## K2CdSnS3Se (space group No. 8)
r2SCAN results
enthalpy of formation: -0.99 eV per atom

## K2TlCl3 (space group No. 71)
r2SCAN results
enthalpy of formation: -1.88 eV per atom

## MoNi2Cu (space group P4/mmm)
WC results
enthalpy of formation: -0.02 eV per atom

## half-Heusler TiRhSb
r2SCAN results
VRH shear modulus G: 62.02 GPa
polycrystalline Young's modulus (Hill): 164.2 GPa
elastic tensor component C11: 230.0 GPa
elastic tensor component C12: 117.8 GPa
elastic tensor component C44: 66.32 GPa
VRH Poisson's ratio: 0.324

## wolframite-type ScTaO4 (space group P2/c), -2% uniaxial strain along [010]
r2SCAN results
maximum first-shell bond length around scandium: 2.163 Å
mean lateral strain ε_lat: 0.576 %

## PtGaF6 (space group No. 12)
LDA results
remark: doubtful: the average over energy may be far from the value at the Fermi level itself, and can even change the other way
N(E) within ~0.2 eV of EF: 0.683 states/eV per atom

## Rb4AuBr3 (space group No. 65)
PET-OMat-S (machine-learned potential) results
VRH shear modulus G: 5.68 GPa
polycrystalline Young's modulus (Hill): 14.41 GPa
frequency of the highest optical mode at Γ in the computed cell: 83.50 cm⁻¹
VRH Poisson's ratio: 0.268
polycrystalline longitudinal elastic wave velocity vl: 2.206 km/s
vt (polycrystal): 1.242 km/s

## Ti2RuMoN2 (space group Imm2)
PBEsol results
polycrystalline longitudinal elastic wave velocity vl: 7.406 km/s
vt (polycrystal): 4.024 km/s
elastic-constant Debye temperature TD: 594.2 K

## HfPd2Ni (space group No. 139)
PET-OMat-S (machine-learned potential) results
elastic tensor component C44: 88.32 GPa
VRH Poisson's ratio: 0.320
polycrystalline longitudinal elastic wave velocity vl: 4.667 km/s
vt (polycrystal): 2.401 km/s
elastic-constant Debye temperature TD: 323.1 K

## chalcopyrite CuBSe2, [001] axis strained uniaxially by -3%
PBEsol results
remark: without LO-TO splitting
highest Γ-point phonon frequency: 594 cm⁻¹

## ScTi2Co3 (space group No. 123)
HISS results
average volume per atom: 13.5 A^3/atom

## CsAgSnCl6 (space group No. 149)
HSE06 results
enthalpy of formation: -1.23 eV per atom